DFT results

Calculations on V_Si + 3 H near the SiO2/Si0.75Ge0.25(001) interface, Si0.75Ge0.25 strained to the Si lattice (depth in Si0.75Ge0.25 = 3.5 Å, relative to interface 1) with HSE06 (remark: one site in one model; one charge is only metastable; this method missed its lab check) yield an energy of the +1/0 transition level relative to the valence-band edge of Si0.75Ge0.25 of -0.20 eV.
With TASK, we obtain for C on Si's site with added H near the interface of pseudomorphic Si0.75Ge0.25 on Si(001) (3.4 Å into the Si0.75Ge0.25 from interface 1) (remark: one site in one model; the same calculation in HSE06 missed its lab check) an energy of the 0/-1 transition level relative to the valence-band edge of Si0.75Ge0.25 of 0.64 eV.